Computed values

We ran r²SCAN on Ga3Zr in contact with amorphous hafnium silicate (remark: a learned potential made the glass) and found that its vacuum WF of the gate electrode with the dielectric removed is 4.26 eV and its unrelaxed W_sep is 0.577 J/m^2.